Relaxed structures from a DFT study of Ir on Re's site at the I2 stacking fault on (0001) in Re (P63/mmc)

They can include metastable forms and reference structures, such as a clean host or a free molecule. Learned potentials proposed many of the starting structures, and made any amorphous part.

A guest at one site (IrRe143), relaxed in r2SCAN:
144
Lattice="8.2762 -4.7783 0 0 9.5565 0 -1.3794 -0.7964 26.7764" pbc="T T T"
Re 6.894 -3.983 2.223
Re 2.756 -1.594 2.223
Re 5.514 -1.593 2.244
Re 4.136 0.795 2.223
Re 6.895 0.795 2.223
Re -0.003 3.184 2.223
Re 2.757 3.184 2.223
Re 5.516 3.185 2.244
Re 1.377 5.572 2.244
Re 4.136 5.574 2.223
Re -0.003 7.962 2.223
Re 1.377 0.795 2.252
Re 4.136 -2.389 4.457
Re 6.9 -2.389 4.456
Re -0.001 0 4.453
Re 2.764 0 4.453
Re 5.519 0.006 4.456
Re 1.382 2.394 4.453
Re 4.139 2.39 4.456
Re 6.903 2.389 4.457
Re -0.001 4.776 4.457
Re 2.764 4.777 4.456
Re 5.52 4.784 4.457
Re 1.381 7.17 4.456
Re 6.895 -3.981 6.706
Re 2.755 -1.594 6.706
Re 5.514 -1.593 6.676
Re 1.377 0.795 6.675
Re 4.135 0.797 6.706
Re 6.895 0.795 6.703
Re -0.003 3.183 6.706
Re 2.758 3.183 6.706
Re 5.517 3.185 6.677
Re 1.378 5.571 6.676
Re 4.136 5.573 6.703
Re 0 7.962 6.706
Re 4.139 -2.387 8.911
Re 6.887 -2.381 8.908
Re 0.002 0.001 8.907
Re 2.761 0.002 8.907
Re 5.518 0.002 8.911
Re 1.382 2.39 8.907
Re 4.153 2.398 8.908
Re 6.901 2.391 8.91
Re 0.002 4.778 8.911
Re 2.76 4.778 8.911
Re 5.521 4.781 8.91
Re 1.382 7.155 8.908
Ir 1.379 0.796 11.142
Re 6.909 -3.987 11.152
Re 2.755 -1.58 11.152
Re 5.52 -1.595 11.17
Re 4.125 0.792 11.152
Re 6.896 0.795 11.155
Re 0.009 3.176 11.152
Re 2.748 3.176 11.152
Re 5.513 3.183 11.171
Re 1.379 5.577 11.17
Re 4.137 5.575 11.155
Re 0.002 7.976 11.152
Re 5.521 -3.191 13.374
Re 1.379 -0.787 13.368
Re 4.148 -0.802 13.381
Re 6.903 -0.797 13.374
Re 0.008 1.588 13.368
Re 2.752 1.589 13.368
Re 5.514 1.587 13.374
Re 1.38 3.993 13.381
Re 4.131 3.982 13.374
Re 6.887 3.976 13.381
Re -0.003 6.377 13.374
Re 2.761 6.377 13.374
Re 4.132 -2.391 15.621
Re 6.891 -2.389 15.631
Re -0.004 -0.002 15.621
Re 2.758 -0.003 15.626
Re 5.512 0.001 15.626
Re 1.376 2.39 15.626
Re 4.139 2.389 15.627
Re 6.898 2.388 15.626
Re -0.005 4.774 15.621
Re 2.757 4.773 15.626
Re 5.517 4.78 15.626
Re 1.377 7.162 15.631
Re 5.518 -3.183 17.844
Re 1.381 -0.795 17.84
Re 4.14 -0.795 17.84
Re 6.899 -0.795 17.843
Re 0.002 1.593 17.84
Re 2.761 1.594 17.839
Re 5.519 1.595 17.843
Re 1.381 3.983 17.84
Re 4.141 3.982 17.843
Re 6.9 3.984 17.839
Re 0.002 6.37 17.844
Re 2.761 6.372 17.843
Re 4.136 -2.39 20.088
Re 6.895 -2.39 20.076
Re -0.002 -0.001 20.087
Re 2.757 -0.001 20.076
Re 5.515 -0.001 20.078
Re 1.378 2.388 20.076
Re 4.136 2.388 20.086
Re 6.895 2.388 20.078
Re -0.002 4.777 20.088
Re 2.756 4.777 20.078
Re 5.516 4.777 20.078
Re 1.377 7.167 20.076
Re 5.521 -3.184 22.306
Re 1.384 -0.796 22.306
Re 4.141 -0.793 22.306
Re 6.898 -0.796 22.307
Re 0.003 1.596 22.306
Re 2.76 1.594 22.306
Re 5.522 1.594 22.306
Re 1.384 3.982 22.306
Re 4.142 3.985 22.306
Re 6.899 3.983 22.306
Re 0.003 6.374 22.306
Re 2.76 6.371 22.307
Re 4.136 -2.391 24.532
Re 6.894 -2.391 24.55
Re -0.003 -0.002 24.532
Re 2.756 -0.002 24.55
Re 5.514 -0.002 24.548
Re 1.376 2.387 24.55
Re 4.135 2.387 24.533
Re 6.894 2.387 24.549
Re -0.003 4.777 24.532
Re 2.756 4.776 24.548
Re 5.515 4.777 24.549
Re 1.377 7.166 24.55
Re 2.764 -3.182 26.769
Re 5.519 -3.183 26.769
Re -1.374 -0.793 26.77
Re 1.381 -0.793 26.77
Re 4.142 -0.797 26.77
Re 0.004 1.592 26.77
Re 2.764 1.596 26.769
Re 5.519 1.596 26.769
Re -1.374 3.985 26.769
Re 1.381 3.985 26.77
Re 4.141 3.981 26.769
Re 0.003 6.371 26.769

A guest at one site (IrRe143), relaxed in r2SCAN:
144
Lattice="8.2762 -4.7783 0 0 9.5565 0 -1.3794 -0.7964 26.7764" pbc="T T T"
Re 4.141 -2.387 0.004
Re 0.003 0.002 0.01
Re 4.141 2.391 0.004
Re 0.003 4.78 0.004
Re 6.891 -3.982 2.233
Re 2.755 -1.594 2.236
Re 5.518 -1.593 2.234
Re 1.381 0.797 2.235
Re 4.135 0.792 2.232
Re 6.892 0.797 2.231
Re -0.003 3.182 2.236
Re 2.753 3.185 2.232
Re 5.517 3.185 2.238
Re 1.379 5.575 2.234
Re 4.136 5.57 2.231
Re -0.003 7.959 2.233
Re 4.138 -2.387 4.444
Re 0.002 0.001 4.418
Re 4.142 2.391 4.444
Re 0.002 4.777 4.444
Re 6.9 -2.388 4.465
Re 2.76 0.001 4.465
Re 5.519 0.001 4.458
Re 1.381 2.39 4.465
Re 6.899 2.392 4.465
Re 2.761 4.779 4.458
Re 5.521 4.779 4.465
Re 1.382 7.17 4.465
Re 6.898 -3.985 6.714
Re 2.769 -1.6 6.691
Re 5.52 -1.596 6.693
Re 1.374 0.794 6.713
Re 4.133 0.792 6.695
Re 6.895 0.799 6.696
Re -0.001 3.198 6.691
Re 2.753 3.183 6.695
Re 5.504 3.178 6.69
Re 1.378 5.578 6.693
Re 4.14 5.571 6.696
Re -0.002 7.966 6.714
Re 4.132 -2.383 8.912
Re 6.883 -2.397 8.898
Ir 0.002 0.001 8.903
Re 2.761 0.02 8.898
Re 5.52 0.001 8.905
Re 1.398 2.381 8.898
Re 4.149 2.395 8.912
Re 6.915 2.381 8.898
Re 0.003 4.77 8.912
Re 2.761 4.78 8.905
Re 5.52 4.798 8.898
Re 1.365 7.16 8.898
Re 6.905 -3.987 11.142
Re 1.371 0.791 11.141
Re -0.001 7.973 11.142
Re 2.765 -1.596 11.163
Re 5.521 -1.594 11.158
Re 4.134 0.792 11.158
Re 6.895 0.801 11.157
Re 0 3.193 11.163
Re 2.753 3.184 11.158
Re 5.509 3.181 11.163
Re 1.38 5.579 11.158
Re 4.141 5.571 11.157
Re 5.515 -3.184 13.377
Re 1.382 -0.797 13.371
Re 4.138 -0.796 13.375
Re 6.897 -0.797 13.371
Re 0.001 1.595 13.371
Re 2.762 1.595 13.375
Re 5.519 1.593 13.375
Re 1.38 3.982 13.375
Re 4.139 3.983 13.375
Re 6.895 3.981 13.367
Re 0 6.369 13.377
Re 2.758 6.372 13.371
Re 4.134 -2.391 15.624
Re 6.895 -2.391 15.625
Re -0.003 -0.002 15.622
Re 2.755 0 15.625
Re 5.515 -0.002 15.627
Re 1.377 2.386 15.625
Re 4.136 2.388 15.624
Re 6.895 2.39 15.626
Re -0.003 4.776 15.624
Re 2.756 4.777 15.627
Re 5.517 4.777 15.626
Re 1.377 7.166 15.625
Re 5.519 -3.184 17.839
Re 1.381 -0.795 17.839
Re 4.14 -0.795 17.841
Re 6.899 -0.796 17.849
Re 0.002 1.594 17.839
Re 2.761 1.594 17.849
Re 5.519 1.594 17.84
Re 1.381 3.983 17.841
Re 4.14 3.983 17.84
Re 6.898 3.983 17.849
Re 0.002 6.372 17.839
Re 2.76 6.372 17.849
Re 4.137 -2.389 20.082
Re 6.894 -2.392 20.081
Re 0 0 20.08
Re 2.756 -0.002 20.08
Re 5.514 0 20.08
Re 1.376 2.388 20.08
Re 4.138 2.389 20.083
Re 6.895 2.387 20.08
Re -0.001 4.777 20.082
Re 2.757 4.775 20.08
Re 5.515 4.778 20.08
Re 1.376 7.167 20.081
Re 5.52 -3.184 22.312
Re 1.382 -0.795 22.312
Re 4.141 -0.794 22.31
Re 6.899 -0.795 22.298
Re 0.003 1.594 22.312
Re 2.761 1.594 22.299
Re 5.521 1.594 22.312
Re 1.383 3.983 22.31
Re 4.141 3.984 22.312
Re 6.899 3.983 22.294
Re 0.002 6.372 22.312
Re 2.761 6.372 22.298
Re 4.133 -2.392 24.543
Re 6.894 -2.389 24.545
Re -0.005 -0.003 24.548
Re 2.756 0 24.545
Re 5.516 -0.003 24.545
Re 1.378 2.386 24.545
Re 4.133 2.386 24.543
Re 6.893 2.39 24.549
Re -0.005 4.775 24.543
Re 2.755 4.778 24.545
Re 5.516 4.775 24.549
Re 1.378 7.165 24.545
Re 5.52 -3.183 26.761
Re 1.383 -0.794 26.761
Re 4.141 -0.795 26.766
Re 0.003 1.594 26.761
Re 5.52 1.595 26.762
Re 1.382 3.984 26.766
Re 4.141 3.983 26.762
Re 0.003 6.372 26.761

A guest at one site (IrRe143), relaxed in r2SCAN:
144
Lattice="8.2762 -4.7783 0 0 9.5565 0 -1.3794 -0.7964 26.7764" pbc="T T T"
Re 6.895 -3.983 2.242
Re 2.755 -1.594 2.242
Re 5.515 -1.594 2.223
Re 1.376 0.794 2.216
Re 4.134 0.795 2.242
Re 6.894 0.795 2.236
Re -0.003 3.183 2.242
Re 2.756 3.183 2.242
Re 5.514 3.183 2.222
Re 1.377 5.573 2.223
Re 4.135 5.573 2.236
Re -0.002 7.963 2.242
Re 6.889 -2.382 4.449
Re 4.151 2.396 4.45
Re 1.381 7.157 4.449
Re 4.136 -2.386 4.457
Re 0.004 0.003 4.466
Re 2.759 0.002 4.466
Re 5.515 0.004 4.457
Re 1.381 2.388 4.466
Re 6.903 2.392 4.457
Re 0.002 4.775 4.457
Re 2.761 4.775 4.457
Re 5.523 4.783 4.457
Re 6.901 -4 6.69
Re 2.768 -1.58 6.689
Re 5.525 -1.599 6.695
Ir 1.378 0.796 6.696
Re 4.131 0.778 6.689
Re 6.895 0.795 6.687
Re 0.015 3.187 6.689
Re 2.74 3.188 6.689
Re 5.506 3.179 6.695
Re 1.378 5.584 6.695
Re 4.136 5.574 6.687
Re -0.013 7.976 6.69
Re 4.136 -2.387 8.903
Re 6.892 -2.383 8.91
Re 0 0 8.893
Re 2.763 0 8.894
Re 5.517 0.004 8.903
Re 1.382 2.393 8.894
Re 4.148 2.395 8.91
Re 6.903 2.391 8.903
Re 0.001 4.776 8.903
Re 2.762 4.776 8.903
Re 5.523 4.783 8.903
Re 1.382 7.16 8.91
Re 6.899 -3.982 11.149
Re 2.757 -1.59 11.149
Re 4.135 0.797 11.149
Re 0.001 3.183 11.149
Re 2.757 3.183 11.149
Re 0.001 7.966 11.149
Re 5.519 -1.594 11.154
Re 1.379 0.796 11.171
Re 6.897 0.796 11.156
Re 5.514 3.184 11.154
Re 1.379 5.577 11.154
Re 4.138 5.574 11.156
Re 5.518 -3.185 13.374
Re 1.379 -0.796 13.374
Re 4.138 -0.796 13.371
Re 6.898 -0.797 13.373
Re 0 1.592 13.374
Re 2.76 1.593 13.375
Re 5.517 1.593 13.374
Re 1.38 3.981 13.371
Re 4.138 3.981 13.374
Re 6.897 3.982 13.371
Re 0.001 6.372 13.374
Re 2.759 6.372 13.373
Re 4.136 -2.391 15.628
Re 6.894 -2.39 15.626
Re -0.002 -0.001 15.629
Re 2.756 -0.001 15.623
Re 5.515 -0.002 15.625
Re 1.377 2.388 15.623
Re 4.136 2.388 15.629
Re 6.894 2.388 15.625
Re -0.002 4.777 15.628
Re 2.756 4.777 15.625
Re 5.515 4.776 15.625
Re 1.377 7.166 15.626
Re 5.52 -3.185 17.843
Re 1.382 -0.796 17.842
Re 4.14 -0.794 17.842
Re 6.898 -0.796 17.843
Re 0.002 1.594 17.842
Re 2.76 1.594 17.844
Re 5.52 1.593 17.843
Re 1.382 3.983 17.842
Re 4.14 3.984 17.843
Re 6.898 3.983 17.842
Re 0.002 6.373 17.843
Re 2.76 6.372 17.843
Re 4.136 -2.391 20.076
Re 6.895 -2.39 20.085
Re -0.002 -0.001 20.075
Re 2.756 -0.001 20.085
Re 5.515 -0.001 20.083
Re 1.378 2.388 20.085
Re 4.137 2.388 20.077
Re 6.895 2.388 20.085
Re -0.002 4.777 20.076
Re 2.756 4.777 20.083
Re 5.516 4.777 20.085
Re 1.377 7.166 20.085
Re 5.519 -3.183 22.307
Re 1.381 -0.794 22.308
Re 4.141 -0.796 22.309
Re 6.901 -0.794 22.308
Re 0.003 1.593 22.308
Re 2.763 1.595 22.307
Re 5.519 1.595 22.309
Re 1.381 3.984 22.309
Re 4.141 3.982 22.309
Re 6.901 3.984 22.309
Re 0.003 6.371 22.307
Re 2.763 6.373 22.308
Re 6.894 -2.391 24.541
Re 2.756 -0.002 24.541
Re 5.514 -0.002 24.542
Re 1.376 2.388 24.541
Re 6.893 2.387 24.541
Re 2.755 4.777 24.542
Re 5.514 4.776 24.541
Re 1.376 7.166 24.541
Re 4.135 -2.391 24.553
Re -0.003 -0.002 24.562
Re 4.134 2.387 24.553
Re -0.003 4.777 24.553
Re 2.759 -3.184 26.772
Re 5.521 -3.184 26.773
Re -1.378 -0.796 26.769
Re 1.384 -0.795 26.769
Re 4.141 -0.791 26.773
Re 0.003 1.596 26.769
Re 2.761 1.594 26.773
Re 5.524 1.594 26.773
Re -1.378 3.981 26.772
Re 1.385 3.982 26.773
Re 4.142 3.987 26.773
Re 0.003 6.373 26.773

A guest at one site (IrRe143), relaxed in r2SCAN:
144
Lattice="8.2762 -4.7783 0 0 9.5565 0 -1.3794 -0.7964 26.7764" pbc="T T T"
Re 0.005 0.003 0.007
Re 2.76 0.002 0.007
Re 1.382 2.389 0.007
Re 6.9 -4 2.229
Re 2.767 -1.581 2.229
Re 5.524 -1.599 2.228
Ir 1.378 0.795 2.229
Re 4.131 0.778 2.229
Re 6.895 0.795 2.227
Re 0.015 3.187 2.229
Re 2.74 3.189 2.229
Re 5.506 3.179 2.228
Re 1.377 5.584 2.228
Re 4.136 5.574 2.227
Re -0.014 7.975 2.229
Re 0.005 0.003 4.437
Re 2.76 0.002 4.437
Re 1.382 2.389 4.437
Re 4.136 -2.386 4.45
Re 6.89 -2.382 4.457
Re 5.516 0.005 4.451
Re 4.15 2.396 4.457
Re 6.904 2.393 4.45
Re 0.002 4.775 4.45
Re 2.762 4.775 4.451
Re 5.524 4.783 4.45
Re 1.382 7.158 4.457
Re 6.897 -3.982 6.681
Re 2.756 -1.593 6.681
Re 5.517 -1.594 6.69
Re 1.378 0.796 6.709
Re 4.136 0.797 6.681
Re 6.896 0.796 6.686
Re -0.002 3.183 6.681
Re 2.758 3.183 6.681
Re 5.515 3.184 6.691
Re 1.378 5.575 6.69
Re 4.137 5.574 6.686
Re 0 7.964 6.681
Re 4.14 -2.388 8.904
Re 6.9 -2.387 8.902
Re 0.002 0.001 8.906
Re 2.763 0.001 8.905
Re 5.52 0.004 8.904
Re 1.382 2.393 8.905
Re 4.141 2.391 8.902
Re 6.902 2.391 8.903
Re 0.002 4.779 8.904
Re 2.764 4.779 8.904
Re 5.521 4.782 8.903
Re 1.383 7.169 8.902
Re 1.38 0.797 11.146
Re 6.896 -3.982 11.159
Re 2.759 -1.592 11.159
Re 5.517 -1.592 11.153
Re 4.139 0.797 11.159
Re 6.897 0.796 11.155
Re 0.001 3.186 11.159
Re 2.76 3.186 11.159
Re 5.518 3.186 11.154
Re 1.38 5.574 11.153
Re 4.138 5.575 11.155
Re 0 7.963 11.159
Re 5.517 -3.185 13.376
Re 1.379 -0.795 13.374
Re 4.138 -0.796 13.376
Re 6.896 -0.797 13.375
Re 0.001 1.592 13.374
Re 2.758 1.592 13.374
Re 5.518 1.593 13.376
Re 1.38 3.982 13.376
Re 4.139 3.982 13.376
Re 6.896 3.982 13.376
Re 0 6.37 13.376
Re 2.758 6.371 13.375
Re 4.135 -2.392 15.626
Re 6.894 -2.391 15.629
Re -0.003 -0.002 15.625
Re 2.755 -0.002 15.63
Re 5.514 -0.001 15.628
Re 1.376 2.387 15.63
Re 4.135 2.387 15.626
Re 6.894 2.388 15.63
Re -0.004 4.777 15.626
Re 2.756 4.776 15.628
Re 5.515 4.776 15.63
Re 1.377 7.166 15.629
Re 5.518 -3.184 17.844
Re 1.38 -0.795 17.847
Re 4.14 -0.796 17.845
Re 6.898 -0.795 17.845
Re 0.001 1.593 17.847
Re 2.76 1.594 17.844
Re 5.518 1.594 17.846
Re 1.38 3.983 17.845
Re 4.139 3.982 17.846
Re 6.899 3.983 17.847
Re 0.001 6.371 17.844
Re 2.761 6.372 17.845
Re 4.136 -2.391 20.087
Re 6.895 -2.39 20.081
Re -0.003 -0.002 20.096
Re 2.757 -0.002 20.081
Re 5.515 -0.002 20.082
Re 1.377 2.388 20.081
Re 4.135 2.387 20.088
Re 6.894 2.387 20.081
Re -0.003 4.777 20.087
Re 2.756 4.777 20.082
Re 5.514 4.776 20.081
Re 1.377 7.166 20.081
Re 5.519 -3.184 22.313
Re 1.383 -0.796 22.308
Re 4.14 -0.793 22.311
Re 6.898 -0.797 22.311
Re 0.002 1.595 22.308
Re 2.761 1.594 22.313
Re 5.522 1.594 22.311
Re 1.384 3.982 22.311
Re 4.141 3.985 22.311
Re 6.898 3.982 22.309
Re 0.002 6.372 22.313
Re 2.759 6.372 22.311
Re 4.135 -2.391 24.542
Re -0.004 -0.002 24.532
Re 5.514 -0.002 24.548
Re 4.134 2.387 24.542
Re -0.003 4.777 24.542
Re 2.755 4.776 24.548
Re 6.893 -2.392 24.553
Re 2.754 -0.001 24.554
Re 1.376 2.386 24.554
Re 6.895 2.388 24.554
Re 5.516 4.777 24.554
Re 1.375 7.166 24.553
Re 2.757 -3.182 26.772
Re 5.51 -3.178 26.765
Re 4.137 -0.791 26.772
Re 2.772 1.6 26.764
Re 5.526 1.596 26.773
Re -1.378 3.979 26.772
Re 1.383 3.979 26.772
Re 4.145 3.987 26.773
Re 0.003 6.361 26.765

A guest at one site (IrRe143), relaxed in r2SCAN:
144
Lattice="8.2762 -4.7783 0 0 9.5565 0 -1.3794 -0.7964 26.7764" pbc="T T T"
Re 6.896 -3.984 2.212
Re 2.766 -1.6 2.232
Re 5.52 -1.595 2.225
Re 1.375 0.794 2.212
Re 4.132 0.791 2.224
Re 6.894 0.8 2.225
Re -0.002 3.195 2.232
Re 2.751 3.183 2.224
Re 5.505 3.179 2.232
Re 1.379 5.578 2.225
Re 4.14 5.57 2.225
Re -0.002 7.964 2.212
Re 6.901 -2.388 4.445
Re 2.759 0.001 4.444
Re 5.52 0.002 4.449
Re 1.38 2.389 4.444
Re 6.9 2.392 4.444
Re 2.762 4.78 4.449
Re 5.522 4.779 4.444
Re 1.382 7.17 4.445
Re 4.14 -2.387 4.454
Re 0.002 0.001 4.465
Re 4.142 2.391 4.454
Re 0.002 4.779 4.454
Re 6.895 -3.982 6.69
Re 2.758 -1.594 6.685
Re 5.518 -1.593 6.687
Re 1.38 0.796 6.689
Re 4.136 0.794 6.687
Re 6.894 0.797 6.687
Re -0.001 3.186 6.685
Re 2.756 3.185 6.687
Re 5.516 3.185 6.685
Re 1.379 5.576 6.687
Re 4.137 5.572 6.687
Re -0.001 7.962 6.69
Re 4.141 -2.387 8.903
Re 6.9 -2.387 8.907
Re 0.003 0.002 8.896
Re 2.762 0.002 8.907
Re 5.521 0.002 8.906
Re 1.383 2.391 8.907
Re 4.142 2.391 8.902
Re 6.9 2.391 8.907
Re 0.003 4.78 8.903
Re 2.762 4.78 8.906
Re 5.52 4.78 8.907
Re 1.383 7.169 8.907
Re 6.897 -3.982 11.156
Re 2.759 -1.592 11.158
Re 5.517 -1.593 11.157
Re 1.38 0.797 11.156
Re 4.139 0.797 11.157
Re 6.897 0.796 11.157
Re 0.001 3.185 11.158
Re 2.759 3.186 11.157
Re 5.517 3.185 11.158
Re 1.379 5.574 11.157
Re 4.138 5.575 11.157
Re 0.001 7.964 11.156
Re 5.517 -3.187 13.379
Re 1.379 -0.796 13.379
Re 4.138 -0.796 13.378
Re 6.897 -0.797 13.375
Re 0 1.593 13.379
Re 2.759 1.593 13.374
Re 5.517 1.593 13.379
Re 1.379 3.981 13.378
Re 4.138 3.981 13.379
Re 6.896 3.981 13.371
Re -0.001 6.371 13.379
Re 2.758 6.371 13.375
Re 4.134 -2.391 15.628
Re 6.894 -2.39 15.628
Re -0.004 -0.002 15.631
Re 2.755 -0.001 15.629
Re 5.515 -0.002 15.629
Re 1.377 2.387 15.629
Re 4.134 2.387 15.628
Re 6.894 2.388 15.631
Re -0.004 4.776 15.628
Re 2.755 4.777 15.629
Re 5.515 4.776 15.631
Re 1.377 7.165 15.628
Re 5.519 -3.185 17.843
Re 1.381 -0.795 17.842
Re 4.139 -0.796 17.846
Re 0.001 1.593 17.842
Re 5.519 1.593 17.843
Re 1.38 3.983 17.846
Re 4.139 3.983 17.843
Re 0.001 6.372 17.843
Re 6.898 -0.796 17.851
Re 2.76 1.593 17.852
Re 6.898 3.982 17.86
Re 2.76 6.372 17.851
Re 4.138 -2.39 20.085
Re 6.894 -2.391 20.086
Re 0 0 20.084
Re 2.755 -0.004 20.085
Re 5.513 0 20.085
Re 1.374 2.388 20.085
Re 4.137 2.388 20.087
Re 6.895 2.385 20.084
Re -0.001 4.778 20.085
Re 2.757 4.774 20.085
Re 5.513 4.778 20.084
Re 1.377 7.166 20.086
Re 5.521 -3.184 22.318
Re 1.381 -0.796 22.319
Re 4.14 -0.795 22.313
Re 6.899 -0.796 22.306
Re 0.001 1.593 22.319
Re 2.762 1.595 22.305
Re 5.52 1.596 22.319
Re 1.382 3.983 22.313
Re 4.142 3.983 22.319
Re 6.899 3.983 22.287
Re 0.003 6.374 22.318
Re 2.76 6.373 22.306
Re 4.14 -2.393 24.545
Re 6.894 -2.379 24.54
Re 2.752 -0.005 24.546
Re 5.514 0.003 24.545
Re 1.371 2.386 24.546
Re 4.124 2.381 24.54
Re -0.002 4.782 24.545
Re 2.76 4.773 24.545
Re 1.387 7.16 24.54
Re -0.006 -0.003 24.561
Re 6.894 2.389 24.561
Re 5.516 4.776 24.561
Re 2.753 -3.178 26.77
Re 5.509 -3.197 26.768
Ir -1.377 -0.795 26.771
Re 1.378 -0.777 26.767
Re 4.141 -0.795 26.769
Re 0.016 1.582 26.767
Re 2.771 1.6 26.771
Re 5.537 1.589 26.768
Re -1.376 3.973 26.77
Re 1.382 3.984 26.769
Re 4.145 4.001 26.768
Re -0.014 6.369 26.768
